gas-phase dissociation MePO3H2⁺ → PO(OH)2 + CH3⁺, parent molecule: methylphosphonic acid; ωB97M-V//ωB97X-D3(BJ) (remark: not checked against measurements); dissociation energy at 0 K: 3.63 eV
the reaction CH2C(C)CC(CH)CH2* → CH2C(C)CC(CH)CH* + H* on Ru(10-15); rev-vdW-DF2; breaking C-H bond distance at the TS: 1.57 Å; transition-state imaginary-mode wavenumber with immobile slab atoms, sign dropped: 894 cm^-1; net adsorbate charge at the transition state from Bader analysis: -1.60 e; ZPVE correction to the forward barrier height: -0.20 eV
SiBCN (amorphous, 8 at% H, model formula Si28B24N54C8H10), one N2 molecule, energetically preferred site in one glass model, centered 3.06 Å from the nearest atom of the unperturbed network, closest approach N–H at 2.64 Å, guest at rest; r2SCAN+rVV10 (remark: the glass is a bond-switching model; for the intact gas, which may also react with the glass); net AIM charge on the molecule: -0.02 e; molecular bond length: 1.113 Å; maximum atomic displacement of the glass: 0.02 Å; glass strain energy: 0.00 eV
Mo(OH)(ad) + H(ad) → Mo(ad) + H2O(ad) on Mo(321); RPBE//rev-vdW-DF2 (remark: this method puts whole depositions too far uphill); surface reaction energy ΔE, each adsorbate in its own cell: 1.35 eV
the gas-phase dissociative ionization e⁻ + Mo(CO)5(PH3) → Mo(CO)5⁺ + PH3 + 2 e⁻; r2SCAN-D4//ωB97X-D3(BJ) (remark: not checked against measurements); thermodynamic energy threshold E_thr at 0 K: 9.88 eV
isolated system of one neutral magnesium atom and one neutral barium atom, lowest-energy spin-unrestricted solution found; scalar-relativistic r2SCAN; number of spin-up minus spin-down electrons with the atoms 0.5 Å apart: 2; number of spin-up minus spin-down electrons with the atoms 0.6 Å apart: 2; number of spin-up minus spin-down electrons with the atoms 0.8 Å apart: 4; number of spin-up minus spin-down electrons with the atoms 0.9 Å apart: 4; number of spin-up minus spin-down electrons with the atoms 1 Å apart: 4; number of spin-up minus spin-down electrons with the atoms 1.2 Å apart: 2
clean Cu(111) surface, reaction SiMe3(NEt2) → SiMe3* + NEt2* (SiMe3(NEt2) = (diethylamino)trimethylsilane), cell footprint 0.88 nm²; RPBE//r2SCAN+rVV10 (remark: r2SCAN+rVV10 missed its lab check on barriers; crowded by its periodic images); transition-state energy relative to the adsorbed state: 2.67 eV; ETS relative to the separated reactants: 3.43 eV
silicon (100)-(2×1) with a single hydrogen on each dimer atom, etch step (*Si)2(*SiH)Si(OH) + H2O(g) + NH3(g) → (*Si)2Si(OH)2 + *SiH2 + NH3(g) (H2O breaking the Si-Si dimer bond, with NH3 as the proton's relay), simulation cell with a 1.18 nm² cross-section parallel to the surface; RPBE//r2SCAN+rVV10 (remark: not checked against measurements); ΔEco-ads of the two molecules prior to reaction (negative means binding): -0.44 eV; reaction energy ΔE = E(separated products) − E(separated reactants): -0.39 eV; final-state energy before desorption, relative to the separated reactants: -0.67 eV; product desorption energy: 0.27 eV
titanium (Ti) (P63/mmc), open [1-100] step on the (0001) surface, mean for Ti atoms coordinated by 6 atoms within 3.41 Å, non-reconstructed (11-24) vicinal with terraces of width 2.9 Å, averaged over the alternating pair of single-height steps; DFT-PBEsol; outward displacement from the bulk position normal to the vicinal surface: -0.07 Å; average bond length change relative to bulk: -1.5 %; centre of gravity of the occupied d states referenced to the Fermi energy: -0.82 eV
the reaction Ti(N(CH3)2)2Cp(NH)* + H* → Ti(N(CH3)2)Cp(NH)* + HN(CH3)2* on N/Ti-terminated TiN(100); r2SCAN+rVV10//rev-vdW-DF2 (remark: this method puts whole depositions too far uphill); surface reaction energy ΔE, each adsorbate in its own cell: -1.10 eV
isolated system of one neutral cobalt atom and one neutral lanthanum atom, head-on approach along the lowest potential curve found, at the stated c.m. energy; scalar-relativistic MP2 (remark: not checked against measurements); r_min at 100 eV: 1.053 Å; r_min at 300 eV: 0.852 Å; r_min at 1000 eV: 0.629 Å; r_min at 3000 eV: 0.4521 Å
titanium cluster (n = 6) on a bare GaN(10-10) substrate, prior to any reaction with the substrate; rev-vdW-DF2 (remark: the same calculation in r2SCAN+rVV10 missed its lab check; a larger cell may hold a lower, longer shape; rests on an intact structure that is metastable against reacting with the surface); energy of the heaped or upright form less the flat-lying form: -0.37 eV
gas-phase ion-pair formation e⁻ + Ru(allyl)Cl(CO)3 → Ru(allyl)Cl(CO)2⁻ + CO⁺ + e⁻; r2SCAN-D4//ωB97X-D3(BJ) (remark: not checked against measurements); thermodynamic energy threshold E_thr at 0 K: 13.38 eV
cristobalite-like germanium(IV) selenide (I-42d), substitutional Ta impurity at the Ge site; hybrid DFT (HSE06); minimum Ta–Se interatomic distance in charge state -2: 2.45 Å; Ta dopant offset from the lattice site at q = -2: 0.41 Å
clean C54-TiSi2(001) surface, reaction Hf(NMe2)4 → C8H23HfN4* + H* (by C-H scission; Hf(NMe2)4 = tetrakis(dimethylamido)hafnium) at a full inhibitor layer of trimethoxy(propyl)silane (bound by Si(nPr)(OMe)3 → SiC5H13O2* + CH3O*; 1.3 per nm²), lateral cell area 1.57 nm², under 10 Pa of gas; transition-state theory on r2SCAN+rVV10 (remark: not checked against measurements; an unconfirmed saddle; assumes that the H is carried off; the slab has a lower form; with estimated vibrations); log10 of the net turnover frequency in s⁻¹ at 150 °C, neglecting competing reactions: -8.9; log10 of the net turnover frequency in s⁻¹ at 250 °C, neglecting competing reactions: -8.6; log10 of the net turnover frequency in s⁻¹ at 350 °C, neglecting competing reactions: -8.3
gas-phase dissociative ionization e⁻ + WMe4 → WMe3⁺ + CH3 + 2 e⁻; PBE0-D3(BJ)//ωB97X-D3(BJ) (remark: not checked against measurements; a ground state's spin is unsure); thermodynamic energy threshold E_thr at 0 K: 9.82 eV
ferroelectric orthorhombic zirconium(IV) oxide, substitutional Ir impurity at the Zr site; hybrid DFT (HSE06) (remark: spin-orbit coupling matters here, and is left out; less sure for a partly filled d or f shell; the host's gap may be too narrow); charge-state transition level (-1/-3) referenced to the VBM: 3.92 eV; charge-state transition level (-1/-3) under the CBM: 1.61 eV
gas-phase reaction Si(OH)(OtBu)3 + H2O → Si(OH)2(OtBu)2 + tBuOH; transition-state theory on r2SCAN-D4//PBE0-D3(BJ) (remark: not checked against measurements; the barrier from the reactants' complex may be much higher); log10(k′/s⁻¹), with k′ the pseudo-first-order rate constant at 100 Pa co-reactant and 200 °C: -10.0; log10(k′/s⁻¹), with k′ the pseudo-first-order rate constant at 100 Pa co-reactant and 300 °C: -8.0; log10(k′/s⁻¹), with k′ the pseudo-first-order rate constant at 100 Pa co-reactant and 400 °C: -6.6
3C-carborundum (F-43m), substitutional Sc impurity at the C site, defect charge +3, off-center Sc resembling an interstitial next to a vacancy, scattering by free carriers excluded, 1e20 defects per cm³; PBEsol (partly with r2SCAN force constants) + T-matrix and Boltzmann transport (remark: the same calculation in r2SCAN missed its lab check on dopants that give free carriers; the defect's scattering is probably a little low; from a small supercell, whose images affect the defect strongly); mean phonon scattering rate at 2 THz due solely to defect-induced IFC changes: 2.7 ns⁻¹; mean phonon scattering rate at 3 THz due solely to defect-induced IFC changes: 100 ns⁻¹; mean phonon scattering rate at 4 THz due solely to defect-induced IFC changes: 16 ns⁻¹; mean phonon scattering rate at 6 THz due solely to defect-induced IFC changes: 150 ns⁻¹; mean phonon scattering rate at 8 THz due solely to defect-induced IFC changes: 200 ns⁻¹; mean phonon scattering rate at 12 THz due solely to defect-induced IFC changes: 160 ns⁻¹
slab model of the monoclinic Hf0.5Zr0.5O2 (-111) surface (P21/c, free-standing, 6 cation layers), Hf and Zr in alternate planes, bare, doped with 1 Sr for Hf and 1 O vacancy per 44 Å² cell, dopants in the second cation layer; PBEsol on r2SCAN+rVV10 geometries (remark: the same calculation in r2SCAN+rVV10 missed its lab check; includes a move of the O vacancy to the surface); segregation energy from the film's middle (negative if favorable): -0.750 eV per Sr
low quartz (silicon(IV) oxide), substitutional F impurity at the O site neighboring a substitutional Zr impurity at the Si site, charge +1, atom: F with 1 Si at 1.59 Å, part of the defect; HSE06 ΔSCF on r2SCAN geometries (remark: such values missed their lab check, which had only other elements); F 1s core-level binding energy shift relative to substitutional F on the O site in charge state +1: -3.26 eV
BCl(NSi2H6) + Cl⁺ + 2e⁻ channel in the electron ionization of gas-phase BCl2(NSi2H6); PBE0-D3(BJ)//ωB97X-D3(BJ) (remark: not checked against measurements); thermodynamic energy threshold E_thr at 0 K: 18.03 eV
carbon (C) (Fd-3m), interstitial C neighboring interstitial C, charge +1, spin 1/2, about C2h symmetry, nucleus: C with 4 C at 1.52 to 1.65 Å, 2.44 Å from the atom with the most spin, mean of 2 alike; hybrid DFT (HSE06); A(¹³C) principal value (smallest in magnitude): 7.17 MHz; intermediate-magnitude principal value of the ¹³C hyperfine tensor: 7.64 MHz; largest-magnitude principal value of the ¹³C hyperfine tensor: 12.9 MHz; core-polarization contribution to the ¹³C isotropic hyperfine coupling constant: -0.58 MHz
non-crystalline SiCN hydrogenated to 39 at.% H (cell formula Si36N22C28H54), one NH3 molecule, at the bottleneck of one cell, ring of 12 Si, 5 C and 7 N atoms, centered 1.38 Å from the nearest atom of the unperturbed glass, shortest contact H–H 1.83 Å; transition-state theory on r2SCAN+rVV10 (remark: not checked against measurements; the glass is a bond-switching model; may hold only below about 10^4 Pa; a lower path may be missing; uncertain by an order of magnitude or more; a real film may be far more permeable); log10 of that cell's dilute-gas permeability in mol/(m s Pa) at 25 °C: -37.4
otherwise hydrogen-terminated Ge(110) surface, band of the Ge-H stretch of GeH bonded to three Ge (2 modes per cell) at the reacting site after the step AsH3(g) → AsH2* + H* (at two bonded surface atoms (bare Ge and bare Ge)), cell covering 1.4 square nanometres; DFT-PBEsol (remark: not checked against measurements; the product may have lower forms); IIR per cell (E ⊥ surface): 20 km/mol
gas-phase reaction Zr(CH2Ph)(NMe2)3 → Zr(NMe2)3 + CH2Ph; a collision-limit estimate on PBE0-D3(BJ) (remark: not checked against measurements); upper bound on log10(k∞/s⁻¹) at 200 °C: -9.7; upper bound on log10(k∞/s⁻¹) at 300 °C: -4.5; upper bound on log10(k∞/s⁻¹) at 400 °C: -0.8
InGaZnO4 quenched into the amorphous state at 3 K ps⁻¹, O atom (bonded to 1 In, 2 Ga and 1 Zn at 1.89 to 2.22 Å), quenched sample no. 2, free of defects; DFT (r2SCAN) (remark: such values missed their lab check; a learned potential made the glass); ¹⁷O NMR quadrupolar coupling parameter C_Q: -1.96 MHz; quadrupolar asymmetry parameter ηQ: 0.46
Cd interstitial in hydrogenated amorphous silicon nitride (a-SiN:H, 20 at.% H), q = 0 e, averaged over the simulation cells; r2SCAN+rVV10 on r2SCAN geometries (remark: not checked against measurements; the glass is a bond-switching model; a lower path may be missing); migration energy barrier to a distance of 10 Å, referenced to the lowest site: 2.65 eV
Nb2AlC MAX phase, single-crystalline, specularity parameter p = 0, average over crystal orientations; r2SCAN + a Boltzmann size-effect model (remark: not checked against measurements; its bulk resistivity comes from a calculation that missed its lab check); resistivity of a 5 nm wide square wire at 295 K: 74.2 uOhm cm; resistivity of a 10 nm wide square wire at 295 K: 50.4 uOhm cm; resistivity of a 20 nm wide square wire at 295 K: 38.5 uOhm cm; resistivity of a 50 nm wide square wire at 295 K: 31.6 uOhm cm
bare W(110), reaction Hf(MeCp)2Me2 → C14H19Hf* + H* (by C-H scission; Hf(MeCp)2Me2 = dimethylbis(methylcyclopentadienyl)hafnium) at a full inhibitor layer of aniline (bound by aniline → C6H6N* + ½ H2; 2.0 per nm²), less one molecule per cell,, 1.48 nm² cell; r2SCAN+rVV10 (remark: not checked against measurements; an unconfirmed saddle); ETS relative to the separated reactants: -1.10 eV; transition-state energy relative to the adsorbed state: 0.28 eV; ΔE‡ shift of the TS level by the inhibitor (inhibited − uninhibited, best site on each): 1.50 eV
amorphous Al2O3 bearing 7.2 fluorine atoms per square nanometer, Cl atom (bonded to B, and to Al of the surface; Cl-B 1.88 Å, Cl-surface Al 2.59 Å) of intact adsorbed BCl3, areal coverage of 0.90 per square nanometer; r2SCAN on r2SCAN+rVV10 geometries (remark: one small patch, and a learned potential made the glass; the surface is metastable, as it has a lower form; partly dissociated, with a bond stretched by over 18%; at best metastable, as a reacted form is lower; a bond of the surface opens); ground-state Bader charge of Cl: -0.71 e; QTAIM charge of Cl in the presence of the core hole, including the hole's charge: 0.04 e; number of electrons gained by the adsorbate on core-hole formation from Bader analysis, which overestimates the charge transfer: 0.13
atomic Cl adsorbed on Si-terminated CoSi2(111) precovered with 16.1 Si per nm², 1.12 nm² of surface per periodic cell; optB88-vdW//rev-vdW-DF2 (remark: the same calculation in rev-vdW-DF2 missed its lab check on clean surfaces); surface binding energy of the adsorbate, Eb (negative if bound): -3.54 eV; weakening of adsorption relative to the clean surface (positive if weaker): -0.38 eV